{"compound": "a-InGaZnO4 at a low density of 4.75 g/cm³", "system": "Ga atom (bonded to 4 O; 2.53 Å from the defect) at interstitial H (charge -1; as a hydroxyl; nearest metals Ga at 2.4 Å, Ga at 2.5 Å, Zn at 2.5 Å, Zn at 3.2 Å and In at 3.4 Å)", "method": "r2SCAN", "remark": "such values missed their lab check; a learned potential made the glass; metals trap two of the electrons, and in HSE06 such forms are almost never as stable as charge +1; includes a lasting rearrangement of the glass", "quadrupole coupling C_Q of ⁷¹Ga [MHz]": 13.2, "field-gradient asymmetry η": 0.82}